Computed values

CsUO3Br in P21/m (+3% uniaxial strain along [010], other dimensions held) was studied in DD-r2SCANH, where its calculated smallest direct gap equals 4.953 eV. Within SevenNet-l3i5 (machine-learned potential), Ag5SbO4S in P4/nmm, tetragonal is found to have a GH of 5.50 GPa, an aggregate Young's modulus Y (VRH) of 15.89 GPa, an elastic modulus C11 of 57.78 GPa, an elastic modulus C12 of 42.70 GPa, an elastic modulus C13 of 41.15 GPa and an elastic modulus C33 of 58.62 GPa. Within HSE, MgCN2 in R-3m (-3% uniaxial strain along [0001], other dimensions held) is found to have a me* of 0.88 m_e. Within TM, Ga2B2As3Sb in P3m1, trigonal (+2% biaxial strain parallel to (10-10), zero out-of-plane strain) is found to have a density of states N(E) averaged over approximately EF ± 0.2 eV of 0.183 states/eV per atom.